First-principles data

Q: What does HSE12s give for PtAl₄Sn [#123]?
A: The bulk modulus is 93 GPa.

Task: estimate the GGA-PBEsol result for Y₄Ga₂N [#139].
Answer: bulk modulus 78 GPa

Q: What does MACE-MPA-0 (machine-learned potential) give for ZnAlPO [#29]?
A: The bulk modulus is 104 GPa.

Q: What does LDA give for Ni2CuAl [P4/mmm]?
A: The bulk modulus is 206 GPa.

Q: What does PET-MAD-S 1.6+D3(BJ) (machine-learned potential) give for ordered Ge₀.₂Si₀.₈C [#119]?
A: The bulk modulus is 206 GPa.

Q: What does GGA-PBEsol give for Cs₃F₂Cl [#164]?
A: The bulk modulus is 21 GPa.

Q: What does MACE-MPA-0 (machine-learned potential) give for SrCaS2O8 [P-3m1]?
A: The bulk modulus is 49 GPa.

Task: estimate the GGA-PBEsol result for MgZn₂SSe₂ [#36].
Answer: bulk modulus 62 GPa

Task: estimate the PET-OMat-S (machine-learned potential) result for Fe₈Co₂SnGe [#139].
Answer: bulk modulus 119 GPa

Q: What does GGA-PBEsol give for CdZn₂STeSe [#5]?
A: The bulk modulus is 58 GPa.

Task: estimate the GGA-PBEsol result for ordered GaP₀.₆As₀.₄ [#8].
Answer: bulk modulus 78 GPa

Q: What does MACE-MPA-0 (machine-learned potential) give for Y₃CuAl₃Sn₂ [#189]?
A: The bulk modulus is 70 GPa.

Task: estimate the PET-OMAD-S (machine-learned potential) result for AgAlO₂ [#122].
Answer: bulk modulus 124 GPa

Q: What does GGA-PBEsol give for TlPS₂TeSe [#1]?
A: The bulk modulus is 20 GPa.

Task: estimate the GFN1-xTB (tight binding) result for Ti₄Se₅ [#87].
Answer: bulk modulus 64 GPa

Q: What does GGA-PBEsol give for BaMg₂Cu₂ [#139]?
A: The bulk modulus is 42 GPa.